Compound & Space group & Method & Remark & Top optical phonon [cm⁻¹] \\
\hline
MnCoAlB2 & Amm2 & DFT-PBEsol & without LO-TO splitting & 900 \\
Pt8Ru & I4/mmm & PET-OMAD-S (machine-learned potential) & without LO-TO splitting & 183 \\
Zn3SeTe2 & P63mc & DFT-PBEsol & without LO-TO splitting & 230 \\
Li2RbF3 & Immm & DFT-PBEsol & without LO-TO splitting & 461 \\
ScSiSe3 & R-3 & rVV10 & without LO-TO splitting & 538 \\
Co3Pt & I4/mmm & MACE-MPA-0 (machine-learned potential) & without LO-TO splitting & 224 \\
RuV2Ta & F-43m & PET-OMat-S (machine-learned potential) & without LO-TO splitting & 268 \\
FeCr4Nb5 & P4/mmm & DFT-PBEsol & without LO-TO splitting & 288 \\
ordered Hf0.25Zr0.75Sb0.5P0.5 & P3m1 & PET-OMat-S (machine-learned potential) & without LO-TO splitting & 367 \\
In2AlNP2 & Imm2 & DFT-PBEsol & without LO-TO splitting & 461 \\
HfZr3VN5 & I4mm & MACE-MPA-0 (machine-learned potential) & not the ground state; without LO-TO splitting & 584 \\
Ni5Co6Fe & Immm & DFT-r2SCAN & without LO-TO splitting & 281 \\